Computed values

We ran ωB97X-D3(BJ) on gaseous W(tBu)Cl5 (name: (tert-butyl)pentachlorotungsten) and found that its energy of zero-point vibrations is 3.549 eV.

When gaseous TiH2Cl2⁺ (doublet, rearranged, cation of: dichlorodihydridotitanium) is calculated with ωB97X-D3(BJ), the energy of zero-point vibrations is 0.501 eV, the minimum harmonic frequency ω_min is 88 cm⁻¹ and the maximum harmonic wavenumber ν̃_max is 4106 cm⁻¹.

When gaseous InCl(NMe2) (name: chloro(dimethylamido)indium) is calculated with ωB97X-D3(BJ), the energy of zero-point vibrations is 2.179 eV.

When gaseous Zn(NEtMe) (name: (ethylmethylamido)zinc) is calculated with ωB97X-D3(BJ), the energy of zero-point vibrations is 2.979 eV.